First-principles data

compound  symmetry  method  remark  result
Cu7P  #225  GFN1-xTB (tight binding)  -  G_VRH 18.06 GPa; Young's modulus (Voigt–Reuss–Hill average) 50.80 GPa; elastic stiffness constant C11 103.3 GPa; elastic stiffness constant C12 84.19 GPa; elastic stiffness constant C44 27.62 GPa; ν_VRH 0.406
HfScSbO6  #149  SevenNet-0+D3(BJ) (machine-learned potential)  -  G_VRH 74.96 GPa; Young's modulus (Voigt–Reuss–Hill average) 193.1 GPa; elastic stiffness constant C11 305.5 GPa; elastic stiffness constant C12 146.0 GPa; elastic stiffness constant C13 101.1 GPa; elastic stiffness constant C33 158.3 GPa
Sn7Se5Te2  #166  PET-MAD-S 1.6 (machine-learned potential)  -  G_VRH 23.68 GPa; Young's modulus (Voigt–Reuss–Hill average) 60.47 GPa; elastic stiffness constant C11 74.87 GPa; elastic stiffness constant C12 25.13 GPa; elastic stiffness constant C13 35.59 GPa; elastic stiffness constant C33 64.53 GPa
MoW2Ta3  #123  EAM (force field)  -  G_VRH 97.45 GPa; Young's modulus (Voigt–Reuss–Hill average) 256.7 GPa; elastic stiffness constant C11 338.0 GPa; elastic stiffness constant C12 180.8 GPa; elastic stiffness constant C13 181.4 GPa; elastic stiffness constant C33 339.2 GPa
LuB2C2  I4/mcm  PET-MAD-S 1.6 (machine-learned potential)  -  G_VRH 87.46 GPa; Young's modulus (Voigt–Reuss–Hill average) 222.7 GPa; elastic stiffness constant C11 422.1 GPa; elastic stiffness constant C12 198.0 GPa; elastic stiffness constant C13 44.91 GPa; elastic stiffness constant C33 209.3 GPa
Mn2ScSi2  #139  r2SCAN  doubtful  G_VRH 78.66 GPa; Young's modulus (Voigt–Reuss–Hill average) 196.3 GPa; elastic stiffness constant C11 196.7 GPa; elastic stiffness constant C12 116.6 GPa; elastic stiffness constant C13 75.63 GPa; elastic stiffness constant C33 240.2 GPa
CuFr5O2S  #123  PBEsol  -  G_VRH 6.92 GPa; Young's modulus (Voigt–Reuss–Hill average) 18.78 GPa; elastic stiffness constant C11 36.61 GPa; elastic stiffness constant C12 9.50 GPa; elastic stiffness constant C13 15.99 GPa
LaIr3Pt2  P6/mmm  MACE-MPA-0 (machine-learned potential)  -  G_VRH 88.17 GPa; Young's modulus (Voigt–Reuss–Hill average) 231.8 GPa; elastic stiffness constant C11 303.4 GPa; elastic stiffness constant C12 155.7 GPa; elastic stiffness constant C13 141.5 GPa; elastic stiffness constant C33 402.6 GPa
RbHCl2  I4/mcm  LDA  -  G_VRH 9.62 GPa; Young's modulus (Voigt–Reuss–Hill average) 24.94 GPa; elastic stiffness constant C11 34.32 GPa; elastic stiffness constant C12 18.48 GPa; elastic stiffness constant C13 14.03 GPa; elastic stiffness constant C33 25.74 GPa
rhombohedral GeSe  -  PET-OMAD-S (machine-learned potential)  -  G_VRH 25.67 GPa; Young's modulus (Voigt–Reuss–Hill average) 63.52 GPa; elastic stiffness constant C11 97.17 GPa; elastic stiffness constant C12 27.38 GPa; elastic stiffness constant C13 29.87 GPa; elastic stiffness constant C33 36.69 GPa
Ta2WMo2  I4mm  PET-OMat-S (machine-learned potential)  -  G_VRH 85.11 GPa; Young's modulus (Voigt–Reuss–Hill average) 228.1 GPa; elastic stiffness constant C11 387.5 GPa; elastic stiffness constant C12 164.8 GPa; elastic stiffness constant C13 163.3 GPa; elastic stiffness constant C33 381.1 GPa
TiTaCN  #44  MACE-MPA-0 (machine-learned potential)  -  G_VRH 100.2 GPa; Young's modulus (Voigt–Reuss–Hill average) 270.5 GPa; ν_VRH 0.349; polycrystalline P-wave velocity 6.635 km/s; speed of sound (shear waves, polycrystal) 3.194 km/s; elastic-constant Debye temperature TD 484.1 K
Mo2VN3  #155  PET-MAD-S 1.6 (machine-learned potential)  -  G_VRH 147.8 GPa; Young's modulus (Voigt–Reuss–Hill average) 374.1 GPa; elastic stiffness constant C11 461.9 GPa; elastic stiffness constant C12 185.7 GPa; elastic stiffness constant C13 133.4 GPa; elastic stiffness constant C33 573.3 GPa
ordered MgHf0.5Ti0.5O3  #146  MACE-MPA-0 (machine-learned potential)  -  G_VRH 78.81 GPa; Young's modulus (Voigt–Reuss–Hill average) 201.3 GPa; highest Γ-point phonon frequency of the simulation cell 669.3 cm-1; E_mix (ref. MgTiO3 and MgHfO3, both R-3) 0.048 meV atom⁻¹; ν_VRH 0.277; polycrystalline P-wave velocity 6.820 km/s
Pt7AgGe2  #8  PBEsol  -  G_VRH 55.86 GPa; Young's modulus (Voigt–Reuss–Hill average) 153.9 GPa; ν_VRH 0.378; polycrystalline P-wave velocity 4.117 km/s; speed of sound (shear waves, polycrystal) 1.826 km/s; elastic-constant Debye temperature TD 243.2 K
ordered Ga0.6Al0.4P0.6Sb0.4  #44  PET-OMat-S (machine-learned potential)  -  G_VRH 37.86 GPa; Young's modulus (Voigt–Reuss–Hill average) 94.29 GPa; ν_VRH 0.245; theoretical Vickers hardness (Hv, empirical model) 5.717 GPa; polycrystalline P-wave velocity 5.212 km/s; speed of sound (shear waves, polycrystal) 3.028 km/s